When vanadium replacing Nb in NbS in P$\bar{3}$m1, no. 164 (1/18 substitution) is calculated with TM (remark: doubtful: it includes the strain energy of another functional's geometry), the ΔE$_{sub}$ is 0.38 eV. When a Zn$_{\mathrm{Mn}}$ center in IrMn$_2$N in P$\bar{6}$m2, no. 187 (1/18 substitution) is calculated with r2SCAN+rVV10 (remark: doubtful: it includes the strain energy of another functional's geometry), the ΔE$_{sub}$ is -2.02 eV. When a neutral H$_{\mathrm{i}}$ center in HfCs$_2$BrI$_5$ in I4mm, no. 107 (36 atoms per supercell) is calculated with DFT-HSE06 (remark: doubtful), the net spin magnetisation per cell is 1 Bohr magnetons. When CuFeO$_3$ in R$\bar{3}$, no. 148 is calculated with DFT-HSE06 (remark: not the ground state), the maximum local spin moment is 1.353 Bohr magnetons. We ran AM05 on a neutral In vacancy in Sc4InS2 in Cmcm (28-atom cell, from the pure elements) (remark: doubtful: it includes the strain energy of another functional's geometry) and found that its defect formation energy is 2.41 eV. When Au substituting for Pt (site 1 of 4) in Pt2Ag in P3 (1 in 24) is calculated with DFT-r2SCAN, the ΔE$_{sub}$ is 0.06 eV. We ran r2SCAN+SOC on the PdSrP (001) surface in P2$_1$3, no. 198 (12.7-Å-thick slab) and found that its electronic density of states near the Fermi level (within about 0.2 eV) is 0.380 states/eV per atom. When a neutral V$_{\mathrm{Ga}}$ center (site 2 of 2) in GaInScN$_3$ in P3m1, no. 156 (36-atom supercell, referenced to the pure elements) is calculated with DFT-r2SCAN, the defect formation energy is 6.25 eV. We ran DFT-HSE06 on a Li$_{\mathrm{Ni}}$ center in wolframite WNiO$_4$ (1/4 substitution) (remark: not the ground state) and found that its ΔE$_{sub}$ is 1.23 eV. When a two-dimensional (2D) nanosheet of AlInS$_2$Se in Cmc2$_1$, no. 36 (layer number N = 1) is calculated with DFT (LDA), the calculated smallest valence-to-conduction band gap at the same k-point is 2.085 eV. When a neutral Cr vacancy in CrCoB in Fmmm (36-atom cell) is calculated with DFT-r2SCAN (remark: doubtful), the electronic density of states near the Fermi level (within about 0.4 eV) is 0.561 states/eV per atom, the degree of spin polarisation around E$_F$ is 11.87 %, the net spin magnetisation per cell is 15.06 Bohr magnetons and the maximum local spin moment is 2.258 Bohr magnetons. When the RuTiSi (100) surface in Pnma, no. 62 (12.1-Å-thick slab) is calculated with DFT-r2SCAN, the surface energy is 2.73 J/m^2. When the BiY$_4$Mg$_3$ (11$\bar{2}$0) surface in R$\bar{3}$m, no. 166 (8.0-Å-thick slab) is calculated with HSE12s, the calculated band gap is 0.00 eV. When VO$_2$(R) is calculated with PBEsol+DMFT, the maximum dynamically screened moment of a d shell in the paramagnetic state is 0.637 Bohr magnetons and the largest instantaneous d-electron local moment is 1.573 Bohr magnetons. We ran DFT-r2SCAN on the Ni$_3$Pt$_2$Co (010) surface in Cm, no. 8 (5.3-Å-thick slab) and found that its ⟨d$_{NN}$⟩ is 2.423 Å. When the GaOsNbMg (110) surface in F$\bar{4}$3m, no. 216 (11.0-Å-thick slab) is calculated with MS1, the E$_{vac}$ − E$_F$ is 4.17 eV. When a S$_{\mathrm{Cl}}$ center in K$_4$HClBr$_2$ in P2/m, no. 10 (1/4 substitution) is calculated with DFT-r2SCAN, the calculated max. energy gap near E$_F$ is 4.028 eV and the calculated HOMO-LUMO gap is 0.257 eV. When the (10-10) surface of Hf2CrB6 in P6/mmm (18.4 Å film) is calculated with DFT-r2SCAN (remark: doubtful: it includes the strain energy of another functional's geometry), the surface energy is 3.16 J/m^2. When a Pb$_{\mathrm{Ga}}$ center in Ga$_2$RhSr$_6$ in P31m, no. 157 (1/6 substitution) is calculated with r2SCAN+SOC, the electronic density of states near the Fermi level (within about 0.4 eV) is 0.665 states/eV per atom. We ran r2SCAN+SOC on a neutral V$_{\mathrm{Al}}$ center (next to 6 Al, 6 Ni and 2 Pt) in Al$_4$Ni$_3$Pt in I4/mmm, no. 139 (32-atom supercell, referenced to the pure elements) (remark: doubtful: it includes the strain energy of another functional's geometry) and found that its defect formation energy is 2.39 eV. We ran rMS-RPBEl on the Ni$_2$Hf$_2$Mg (100) surface in P4/mbm, no. 127 (3.6-Å-thick slab) (remark: doubtful: it includes the strain energy of another functional's geometry) and found that its surface energy is 1.90 J/m^2. When the SnIn$_2$Rh$_2$ (100) surface in P4/mbm, no. 127 (10.6-Å-thick slab) is calculated with DFT-HSE06 (remark: doubtful: it includes the strain energy of another functional's geometry), the surface energy is 1.32 J/m^2. We ran HLE17 on the Ag$_2$SiS$_3$ (100) surface in Cmc2$_1$, no. 36 (11.4-Å-thick slab) and found that its calculated smallest valence-to-conduction band gap at the same k-point is 2.652 eV. When In$_2$ScCu$_3$O$_6$ in C2/m, no. 12 is calculated with DFT-PBEsol, the cell volume per atom is 13.3 A^3/atom. We ran DFT (LDA) on a P$_{\mathrm{As}}$ center in SnLa$_4$AsS$_2$ in P2/m, no. 10 (1/4 substitution) (remark: doubtful: it includes the strain energy of another functional's geometry) and found that its ΔE$_{sub}$ is 0.00 eV. When MgCd4Zn3O8 in P3m1 is calculated with vdW-DF2, the calculated HOMO-LUMO gap is 0.000 eV. We ran DFT (LDA) on a (001)-oriented slab of GaPdSc (slab thickness of about 8 Å) and found that its calculated band gap is 0.00 eV. When vanadium replacing Cr (site 2 of 2) in AlCr$_2$C in R3m, no. 160 (1/14 substitution) is calculated with DFT-r2SCAN, the ΔE$_{sub}$ is -1.01 eV. When the CuAgF$_3$ (100) surface in Pnma, no. 62 (5.5-Å-thick slab) is calculated with HISS (remark: doubtful), the net magnetic moment μ is 0.20 μB per atom. We ran DFT-r2SCAN on the CrWV$_3$ (001) surface in C2/m, no. 12 (5.8-Å-thick slab) and found that its E$_{vac}$ − E$_F$ is 3.82 eV. When Sb substituting for Si in CaAl2SiO6 in Cc (1 in 4) is calculated with BEEF-vdW, the net spin magnetisation per cell is 1 Bohr magnetons and the maximum local spin moment is 0.216 Bohr magnetons. We ran DFT-r2SCAN on a (100) film of KGeF3 (about 14 Å thick (on the ordered crystal's own axes), with Na for the outermost K) and found that its CBM depth below vacuum is 2.34 eV.